Simulation summary

Compound	Symmetry	Method	Result
C18H16IS8	P-1, triclinic	r2SCAN+rVV10	lightness in the CIE L*a*b* color space 47; a* value -1; CIELAB b* -3; CIELAB chroma C* 3
BiCdPuO6	P-31c, trigonal	r2SCAN+U	mean Bader effective charge Q_B of Bi 2.01 e; mean Bader effective charge Q_B of Cd 1.42 e; mean Bader effective charge Q_B of Pu 2.72 e; mean Bader effective charge Q_B of O -1.03 e
Sc3Pt2Zn	P-3m1, trigonal	DFT-r2SCAN	ε_2 at 3 eV excluding the intraband (Drude) term 5.3; ε_2 at 5 eV excluding the intraband (Drude) term 13
Na3NpPu3S8	R-3m, rhombohedral	r2SCAN+rVV10	electron effective mass 4.10 m₀
Hf2N2S	P6_3/mmc, hexagonal	DFT-r2SCAN	B_0 180 GPa
Ti3Pd2Zn	Pmmm, orthorhombic	DFT-r2SCAN	zz component of the Pd electric-field-gradient tensor in its principal axis system 1.04 ×10²¹ V/m²; asymmetry parameter of the electric field gradient at Pd 0.33; Pd quadrupolar coupling constant C_Q (absolute value) 16.6 MHz; highest Pd NQR frequency 4.89 MHz; zz component of the Zn electric-field-gradient tensor in its principal axis system -4.46 ×10²¹ V/m²; asymmetry parameter of the electric field gradient at Zn 0.29
MgRuAl4	Pmma, orthorhombic	DFT-r2SCAN	reflectivity for light of wavelength 450 nm 57 %; reflectivity for light of wavelength 550 nm 59 %; reflectivity for light of wavelength 633 nm 57 %; reflectivity for light of wavelength 650 nm 56 %
Co2ZrGe4O12	P4/nbm, tetragonal	r2SCAN+U	electron effective mass 0.50 m₀
Y4SnBiSe2	P2/m, monoclinic	r2SCAN+rVV10	mean Bader effective charge Q_B of Y 1.70 e; mean Bader effective charge Q_B of Sn -1.97 e; mean Bader effective charge Q_B of Bi -1.72 e; mean Bader effective charge Q_B of Se -1.56 e
Tl3Np3PuSe8	R-3m	r2SCAN+rVV10	formation energy per atom -1.41 eV atom⁻¹
C7H8O2S2	P21/c	r2SCAN+rVV10	electron effective mass 4.00 m₀
CaAl2Si2O7(OH)2·H2O	Pna2_1, orthorhombic	DFT-HSE06	calculated smallest direct gap 7.13 eV; calculated band gap with SOC 7.13 eV
La2YHfP4	P2/m, monoclinic	DFT-r2SCAN	Drude plasma frequency 3.81 eV; rms Fermi velocity ⟨v_F²⟩^(1/2) 7.66 ×10⁵ m/s; electrical resistivity times electron MFP 26.1 ×10⁻¹⁶ Ω m²; ω_p,min 3.74 eV; ħω_p (max) 3.89 eV; resistivity–mean free path product along the best axis 25.4 ×10⁻¹⁶ Ω m²
Y6CoRh2	P2_1/c, monoclinic	DFT-r2SCAN	yttrium 4d density of states at the Fermi energy per eV per yttrium atom 0.81; cobalt 3d density of states at the Fermi energy per eV per cobalt atom 0.40; rhodium 4d density of states at the Fermi energy per eV per rhodium atom 0.23
HfTiZnIn	P4mm, tetragonal	DFT-r2SCAN	V/N 18.5 A^3/atom
Ba6AgIn	I4/mmm, tetragonal	DFT-r2SCAN	B_0 13 GPa